DFT results

With DD-r²SCAN, we obtain for Ir on Hf's site in monoclinic HfO2 in P21/c (net spin 1 μB at charge 0 and 0 μB at charge -1) a mass-weighted displacement ΔQ between the charge states (0/-1) of 1.75 amu^½ Å and a largest displacement of an atom between the charge states (0/-1) of 0.12 Å.